Calculated properties

r²SCAN on HSE06 geometries predicts that a nitrogen–nitrogen defect pair (N_O–N_O) in rutile GeO₂ (charge -1, spin 1/2, about C1 symmetry, nucleus: Ge with 5 O at 1.89 to 1.90 Å and 1 N at 1.92 Å, 1.92 Å from the atom with the most spin) has an e²qQ/h of ⁷³Ge of -16.6 MHz and a Voronoi spin population of the atom of -0.007 electrons.
HSE gives a germanium–magnesium defect pair (Ge_C–Mg_C) in diamond (C) (charge +1, spin 1/2, about Cs symmetry, nucleus: Ge with 4 C at 1.85 to 2.35 Å and 1 Mg at 2.25 Å, part of the defect, 2.45 Å from the atom with the most spin) an e²qQ/h of ⁷³Ge of -64.6 MHz, an EFG asymmetry (Vxx − Vyy)/Vzz of 0.08, a Voronoi spin population of the atom of -0.015 electrons, a spin-up minus spin-down s occupation in the atom's PAW sphere of -0.007 electrons, a local p-channel spin population (PAW-sphere projection) of -0.022 electrons and a d-orbital spin population in the atom's PAW sphere of 0.021 electrons.